Q: What does PBEsol give for the Fe(Pd) defect in AgPd6Pt (space group #225) (substitution level 1/24) (remark: doubtful)?
A: The density of states within about 0.4 eV of the Fermi level is 1.237 states/eV per atom and the net spin moment of the cell is 7.09 μB.

Task: estimate the r²SCAN+SOC result for NbSi6Ti5 (space group #71).
Answer: density of states within about 0.4 eV of the Fermi level 0.547 states/eV per atom